Task: estimate the HSE06 result for the lead bismuth selenide PbBi2Se4 in R-3m.
Answer: computed least direct gap 0.90 eV, computed band gap with spin-orbit coupling 0.21 eV and computed least direct gap with spin-orbit coupling 0.21 eV
In experiments on PbBi2Se4 (R-3m), the band gap is 0.32 eV.

Task: estimate the HSE06 result for tribarium silicate in I4/mcm.
Answer: computed least direct gap 5.04 eV and computed band gap with spin-orbit coupling 4.98 eV

Task: estimate the HSE06 result for PmSmHo2N4 in P2/m (remark: 4f levels left out).
Answer: computed least direct gap 0.71 eV

Q: What does HSE06 give for cubic Rb2TiF6 in Fm-3m?
A: The computed least direct gap is 7.33 eV and the computed band gap with spin-orbit coupling is 7.31 eV.